Crystal & Symmetry & Case & Theory & Remark & PAW-sphere p spin population of the atom [electrons] \\
\hline
wurtzite gallium(III) nitride & P6_3mc & As–Fe defect pair (As_N–Fe_Ga), charge +2, spin 5/2, about Cs symmetry, nucleus: N with 1 Fe at 1.91 Å and 3 Ga at 1.95 to 1.99 Å, 1.91 Å from the atom with the most spin, mean of 2 alike & HSE06 & a state with opposed spins is lower; not HSE06's ground state & 0.099 \\
monoclinic zirconium dioxide & P2_1/c & C–Sc defect pair (C_O–Sc_Zr), charge +1, spin 1, on the O site with 3 Zr at a mean 2.09 Å, about C1 symmetry, nucleus: O with 3 Zr at 2.04 to 2.13 Å, 2.74 Å from the atom with the most spin & HSE06 & - & 0.031 \\
α-aluminum oxide & R-3c & C–vacancy defect pair (C_Al–v_Al), charge +1, spin 3/2, about C1 symmetry, nucleus: O with 4 Al at 1.87 to 2.01 Å, 10.32 Å from the atom with the most spin & HSE06 & a state with opposed spins is lower; the ground state is unsure & 0.115 \\
monoclinic hafnia & P2_1/c & S–Sn defect pair (S_O–Sn_Hf), charge -1, spin 1/2, on the O site with 3 Hf at a mean 2.08 Å, about C1 symmetry, nucleus: O with 3 Hf at 2.09 to 2.24 Å and 1 Sn at 2.13 Å, 2.13 Å from the atom with the most spin & HSE06 & this charge is never the stable one & 0.043 \\
zinc-blende boron nitride & - & Si–Si defect pair (Si_B–Si_B), charge +1, spin 1/2, about C2v symmetry, nucleus: N with 2 B at 1.52 Å and 2 Si at 1.71 Å, 1.71 Å from the atom with the most spin & HSE06 & - & 0.046 \\
beta-silicon nitride & - & interstitial Rh atom, charge -2, spin 1/2, about C3h symmetry, nucleus: N with 3 Si at 1.71 to 1.77 Å, 2.96 Å from the atom with the most spin, mean of 6 alike & HSE06 & this charge is never the stable one & 0.018 \\
α-quartz silicon dioxide & P3_221 & Ge–S defect pair (Ge_Si–S_O), charge +1, spin 1/2, about C1 symmetry, nucleus: O with 2 Si at 1.62 Å, 2.88 Å from the atom with the most spin & HSE06 & - & 0.022 \\
ordered Hf0.5Zr0.5O2 & Pc & Ga–N defect pair (Ga_Hf–N_O), polar orthorhombic phase, Hf and Zr in alternate (001) planes, charge +3, spin 1/2, on the O site with 1 Hf and 2 Zr at a mean 2.11 Å, about C1 symmetry, nucleus: N with 2 O at 1.30 to 1.35 Å and 1 Ga at 1.93 Å, part of the defect and with the most spin & HSE06 & - & 0.382 \\
beta-gallium(III) oxide & - & Be–Ti defect pair (Be_Ga–Ti_Ga), charge +1, spin 1/2, on the Ga site with 4 O at a mean 1.84 Å and the Ga site with 6 O at a mean 2.00 Å, about Cs symmetry, nucleus: O with 1 Be at 1.59 Å and 2 Ga at 1.83 to 1.94 Å, 2.68 Å from the atom with the most spin, mean of 2 alike & HSE06 & - & 0.021 \\
2H-aluminum nitride & - & Ga–Zn defect pair (Ga_Al–Zn_Al), charge 0, spin 1/2, about Cs symmetry, nucleus: N with 3 Al at 1.90 Å and 1 Zn at 2.21 Å, with the most spin & HSE06 & - & 0.404 \\